Bi2RuAlO6 [Fm-3m] | PET-OMat-S (machine-learned potential) | minimum optical phonon frequency ω_min at the Γ point (imaginary modes negative) -255.5 cm-1
Nb6SiC2N3 [Amm2] | LAK | D(E) averaged from about 0.4 eV below to about 0.4 eV above EF 0.471 states/eV per atom
ordered ZnTe0.25S0.25Se0.5 [P3m1], (0001) biaxial strain, ε = +1% | Stillinger-Weber (force field) | atomic volume 24.0 Å^3/atom
SrTiO3 (STO) [P4mm] | GW (G0W0@PBE) | calculated band gap 3.37 eV; vs observed: SrTiO3 (cubic perovskite, Pm-3m): band gap 3.2 eV
orthorhombic arsenic | PBE+D3(BJ) | bulk modulus B0 38 GPa; vs observed: As (R-3m): bulk modulus 59 GPa
Zn2SeTe [P3m1] | AM05 | stiffness matrix element C13 39.06 GPa | stiffness matrix element C33 112.4 GPa | stiffness matrix element C44 20.05 GPa | Poisson's ratio (Voigt–Reuss–Hill average) 0.328 | polycrystalline longitudinal sound velocity 4.098 km/s | polycrystalline transverse sound velocity 2.075 km/s
Ti3Al [P63/mmc], +2.4% shear strain between [0001] and [1-100] | MEAM (force field) (remark: without LO-TO splitting) | ω_max(Γ) 365 cm-1
Er12V2In3 [I4/mmm] | PBE | formation energy from the elements -0.11 eV per atom
La2NP [R-3m], (0001) biaxial strain, ε = -4.5% | vdW-DF2 | D(E) averaged from about 0.2 eV below to about 0.2 eV above EF 0.157 states/eV per atom | mean Fermi speed 3.266 10⁵ m/s | strain energy per atom 53.73 meV/atom | average in-plane stress (σxx + σyy)/2 (tensile > 0) -7.966 GPa
ordered Al0.75Ga0.25N [P3m1] | LDA (remark: doubtful: it includes the strain energy of another functional's geometry) | formation energy from the elements -1.70 eV per atom
Cu2ScAlO4 [P-3m1] | MACE-MPA-0 (machine-learned potential) (remark: without LO-TO splitting) | ω_max(Γ) 727 cm-1
CoPd5Ge2Si [Pm] | MACE-MPA-0 (machine-learned potential) | formation energy from the elements -0.45 eV per atom
Hf2TiO6 [P-3m1] | AM05 | atomic volume 10.1 Å^3/atom
ordered CdS0.25Se0.25Te0.5 [Pm], uniaxial strain ∥ [010]: +1%, transverse dimensions constant | HSE06 | calculated minimum vertical band gap 0.668 eV
BaFe2ZrO6 [P4/mmm] | PBEsol | formation energy from the elements -2.05 eV per atom
ordered Ta0.5Nb0.5 [Pm-3m] | MACE-MPA-0 (machine-learned potential) | GH 20.14 GPa | Hill-averaged Young's modulus 58.17 GPa | stiffness matrix element C11 230.2 GPa | stiffness matrix element C12 145.8 GPa | stiffness matrix element C44 11.65 GPa | Poisson's ratio (Voigt–Reuss–Hill average) 0.444